Calculated properties

reaction Ti(N(CH3)2)3(Cp)* → Ti(N(CH3)2)2(Cp)* + N(CH3)2* on Si-terminated C54-TiSi2(111) precovered with 8.8 Si per nm², 1.82 nm² cell / harmonic transition-state theory on r2SCAN+rVV10//rev-vdW-DF2 (remark: the same calculation in rev-vdW-DF2 missed its lab check on clean surfaces' barriers; the surface itself rearranges; the search may have missed a lower arrangement of the layer; may be too fast, as any rise to the separated fragments isn't counted) / decadic logarithm of the forward rate coefficient in s⁻¹ at 200 °C: 6.5 / decadic logarithm of the forward rate coefficient in s⁻¹ at 300 °C: 7.6 / decadic logarithm of the forward rate coefficient in s⁻¹ at 400 °C: 8.3 / common logarithm of the reaction probability per molecule striking the surface from the gas at 300 °C: -0.1
the reaction SiH2I2* → SiH2I* + I* on Si-terminated IrSi(011) (axes b < a < c) precovered with 2.5 CH2CHCH2 per nm², 1.57 nm² cell / harmonic transition-state theory on RPBE//rev-vdW-DF2 (remark: it may split as it lands; the saddle is mainly another motion than the bond's breaking; the reactant is unbound in this method, so this means little) / decadic logarithm of the forward rate coefficient in s⁻¹ at 200 °C: -5.6 / decadic logarithm of the forward rate coefficient in s⁻¹ at 300 °C: -2.4 / decadic logarithm of the forward rate coefficient in s⁻¹ at 400 °C: -0.2